BeCdPb₂P₄ (I4̄, tetragonal)
functional: DFT (PBEsol)
shear modulus (VRH average): 31.55 GPa
Hill-averaged Young's modulus: 81.11 GPa
elastic modulus C11: 88.82 GPa
elastic modulus C12: 49.64 GPa
elastic modulus C13: 48.82 GPa
elastic modulus C33: 95.23 GPa

LiSrP (P4/nmm, tetragonal)
functional: GAM
shear modulus (VRH average): 29.14 GPa
Hill-averaged Young's modulus: 70.67 GPa
elastic modulus C11: 86.06 GPa
elastic modulus C12: 19.36 GPa
elastic modulus C13: 26.24 GPa

CuInSiS₄ (I4̄, tetragonal)
functional: DFT (PBEsol)
shear modulus (VRH average): 22.84 GPa
Hill-averaged Young's modulus: 58.67 GPa
elastic modulus C11: 66.90 GPa
elastic modulus C12: 26.12 GPa
elastic modulus C13: 39.88 GPa

Al2SnO5 (Cmcm)
functional: PET-MAD-S 1.6+D3(BJ) (machine-learned potential)
shear modulus (VRH average): 84.96 GPa
Hill-averaged Young's modulus: 221.0 GPa
Poisson's ratio (Hill): 0.301
v_L (polycrystal): 7.866 km s⁻¹
S-wave velocity of the polycrystalline material: 4.198 km s⁻¹
Debye temperature from elastic wave velocities: 630.1 K